First-principles data

According to HSE06 on r2SCAN geometries, an O atom (bonded to 3 Ga; 2.52 Å from the defect) at an O vacancy holding one H (charge -1; as H on metal; the missing O was bonded to 1 In and 2 Ga; nearest metals Ga at 1.3 Å, Ga at 1.8 Å, In at 2.4 Å, Ga at 3.1 Å and Ga at 3.6 Å) in amorphous indium gallium oxide with an atomic In:Ga ratio of 1:5 (remark: such values missed their lab check; a learned potential made the glass; the structure isn't a minimum in HSE06; it may ionize in a larger cell; metals trap two of the electrons, and in HSE06 such forms are almost never as stable as charge +1) has a ¹⁷O QCC (C_Q) of 4.45 MHz. At the r2SCAN level, an O atom (neighbours Ga at 1.83 Å (which has 4 O), Ga at 1.94 Å (5 O), Ga at 2.09 Å (5 O); 1.63 Å from the defect) at an O vacancy (charge +2; the missing O was bonded to 3 Ga; nearest metals Ga at 1.9 Å, Ga at 1.9 Å, Ga at 2.0 Å, Ga at 3.1 Å and Ga at 3.2 Å) in Ga2O3 with an amorphous structure (remark: such values missed their lab check; a learned potential made the glass) shows a ¹⁷O QCC (C_Q) of 4.85 MHz and a quadrupolar asymmetry of 0.19. At the LAK on r2SCAN geometries level, an O atom (bonded to 2 Ga and 2 Zn; 2.81 Å from the defect) at interstitial H (charge +1; as a hydroxyl; nearest metals Zn at 2.2 Å, Zn at 2.6 Å, Ga at 2.7 Å, Ga at 2.8 Å and In at 2.9 Å) in a-In–Ga–Zn–O with cation ratio In:Ga:Zn = 1:2:1 (remark: such values missed their lab check; a learned potential made the glass) shows a ¹⁷O QCC (C_Q) of -2.47 MHz. At the HSE06 on r2SCAN geometries level, an O atom (bonded to 3 In and 1 Zn; 3.56 Å from the defect) at an O vacancy (charge +2; the missing O was bonded to 1 In and 3 Zn; nearest metals Zn at 1.9 Å, Zn at 2.3 Å, Zn at 2.4 Å, In at 2.5 Å and In at 3.3 Å) in amorphous indium zinc oxide with an atomic In:Zn ratio of 2:1 (remark: such values missed their lab check; a learned potential made the glass) shows a ¹⁷O QCC (C_Q) of -1.65 MHz. According to HSE06 on r2SCAN geometries, an O atom (bonded to 1 In, 1 Ga and 2 Zn; 3.35 Å from the defect) at an O vacancy with one H 2.4 Å away (charge -1; as H on metal; the missing O was bonded to 2 In, 1 Ga and 1 Zn; the metals nearest to the vacant site are In at 1.7 Å, Ga at 1.9 Å, Zn at 2.3 Å, In at 2.6 Å and Zn at 3.4 Å) in a-In–Ga–Zn–O with cation ratio In:Ga:Zn = 1:3:6 (remark: such values missed their lab check; a learned potential made the glass; it may ionize in a larger cell; metals trap two of the electrons, and in HSE06 such forms are almost never as stable as charge +1; the sign means little, as η is near 1) has a ¹⁷O QCC (C_Q) of -1.96 MHz. At the LAK on r2SCAN geometries level, an O atom (bonded to 4 Zn; 3.39 Å from the defect) at interstitial H (charge -1; as a hydroxyl; nearest metals Zn at 2.4 Å, Zn at 2.5 Å, Zn at 2.5 Å, Zn at 2.5 Å and In at 3.1 Å) in amorphous indium zinc oxide with an atomic In:Zn ratio of 1:2 (remark: such values missed their lab check; a learned potential made the glass; it may ionize in a larger cell; metals trap two of the electrons, and in HSE06 such forms are almost never as stable as charge +1; includes a lasting rearrangement of the glass) shows a ¹⁷O QCC (C_Q) of 1.31 MHz. At the HSE06 on r2SCAN geometries level, an O atom (bonded to 2 In, 1 Ga and 1 Zn; 3.89 Å from the defect) at an O vacancy (charge +2; the missing O was bonded to 3 In and 1 Zn; nearest metals In at 2.1 Å, In at 2.4 Å, In at 2.7 Å, Zn at 2.8 Å and Zn at 3.4 Å) in a-In–Ga–Zn–O with cation ratio In:Ga:Zn = 2:1:3 (remark: such values missed their lab check; a learned potential made the glass; includes a lasting rearrangement of the glass) shows a ¹⁷O QCC (C_Q) of 2.58 MHz. According to HSE06 on r2SCAN geometries, an O atom (bonded to 1 Ga and 2 Zn; 3.48 Å from the defect) at an O vacancy (charge +2; the missing O was bonded to 2 Ga and 1 Zn; nearest metals Ga at 2.0 Å, Ga at 2.1 Å, Zn at 2.1 Å, Ga at 2.2 Å and Ga at 3.2 Å) in amorphous gallium zinc oxide with an atomic Ga:Zn ratio of 1:1 (remark: such values missed their lab check; a learned potential made the glass; includes a lasting rearrangement of the glass) has a ¹⁷O QCC (C_Q) of 6.12 MHz. At the r2SCAN level, an O atom (bonded to 3 Ga; 2.51 Å from the defect) at an O vacancy with one H 3.6 Å away (charge -1; as H on metal; the missing O was bonded to 1 In and 2 Ga; the metals nearest to the vacant site are In at 1.5 Å, Ga at 1.7 Å, In at 2.5 Å, Ga at 3.0 Å and Ga at 3.3 Å) in amorphous indium gallium oxide with an atomic In:Ga ratio of 1:2 (remark: such values missed their lab check; a learned potential made the glass; metals trap two of the electrons, and in HSE06 such forms are almost never as stable as charge +1) shows a ¹⁷O QCC (C_Q) of 4.84 MHz and a quadrupolar asymmetry of 0.28. At the r2SCAN level, an O atom (bonded to 4 In; 3.32 Å from the defect) at interstitial H (charge +1; as a hydroxyl; nearest metals Zn at 2.5 Å, In at 2.6 Å, In at 2.7 Å, In at 2.9 Å and In at 3.1 Å) in amorphous indium zinc oxide with an atomic In:Zn ratio of 5:1 (remark: such values missed their lab check; a learned potential made the glass) shows a ¹⁷O QCC (C_Q) of -2.06 MHz and a quadrupolar asymmetry of 0.76. At the r2SCAN level, an O atom (bonded to 3 In and 1 Ga; 2.85 Å from the defect) at an O vacancy holding one H (charge -1; as H on metal; the missing O was bonded to 2 In and 2 Ga; nearest metals In at 1.6 Å, In at 2.1 Å, Ga at 2.2 Å, Ga at 2.3 Å and Zn at 3.4 Å) in amorphous In-Ga-Zn oxide (In:Ga:Zn = 2:3:1) (remark: such values missed their lab check; a learned potential made the glass; metals trap two of the electrons, and in HSE06 such forms are almost never as stable as charge +1) shows a ¹⁷O QCC (C_Q) of 1.41 MHz and a quadrupolar asymmetry of 0.40. According to LAK on r2SCAN geometries, an O atom (bonded to 3 In and 1 Ga; 3.45 Å from the defect) at an O vacancy holding one H (charge +1; as H on metal; the missing O was bonded to 2 In and 2 Zn; nearest metals In at 1.9 Å, Zn at 2.0 Å, Zn at 2.4 Å, In at 2.6 Å and Ga at 3.5 Å) in a-In–Ga–Zn–O with cation ratio In:Ga:Zn = 5:1:3 (remark: such values missed their lab check; a learned potential made the glass) has a ¹⁷O QCC (C_Q) of -2.89 MHz. At the LAK on r2SCAN geometries level, an O atom (bonded to 3 In and 1 Zn; to 3 In without the defect; 2.22 Å from the defect) at an O vacancy with one H 3.9 Å away (charge +1; as H on metal; the missing O was bonded to 1 In and 3 Zn; the metals nearest to the vacant site are Zn at 2.0 Å, Zn at 2.1 Å, Zn at 2.4 Å, In at 2.5 Å and In at 3.0 Å) in amorphous In-Ga-Zn oxide (In:Ga:Zn = 3:1:1) (remark: such values missed their lab check; a learned potential made the glass) shows a ¹⁷O QCC (C_Q) of 2.55 MHz. According to LAK on r2SCAN geometries, an O atom (neighbours Ga at 1.85 Å (which has 4 O), Ga at 1.92 Å (4 O), Ga at 2.00 Å (4 O); 2.51 Å from the defect) at interstitial H (charge -1; as H on metal; nearest metals Zn at 1.7 Å, Ga at 1.8 Å, Ga at 2.7 Å, Zn at 2.8 Å and Zn at 3.0 Å) in amorphous Ga-Zn oxide (Ga:Zn = 1:2) (remark: such values missed their lab check; a learned potential made the glass; usually not the lowest form at this charge; includes a lasting rearrangement of the glass) has a ¹⁷O QCC (C_Q) of 5.17 MHz and a quadrupolar asymmetry of 0.21. According to LAK on r2SCAN geometries, an O atom (bonded to 1 In and 2 Ga at 1.82 to 2.11 Å) in amorphous indium gallium oxide with an atomic In:Ga ratio of 1:1 (melt-quench model no. 6, without defects) (remark: such values missed their lab check; a learned potential made the glass) has a ¹⁷O QCC (C_Q) of 4.23 MHz. According to r2SCAN, an O atom (bonded to 3 In and 1 Ga; 2.72 Å from the defect) at interstitial H (charge -1; as H on metal; nearest metals Ga at 1.6 Å, In at 2.1 Å, Ga at 3.0 Å, Ga at 3.1 Å and Ga at 3.4 Å) in amorphous indium gallium oxide with an atomic In:Ga ratio of 2:1 (remark: such values missed their lab check; a learned potential made the glass; usually not the lowest form at this charge; the sign means little, as η is near 1) has a ¹⁷O QCC (C_Q) of 1.87 MHz and a quadrupolar asymmetry of 0.93.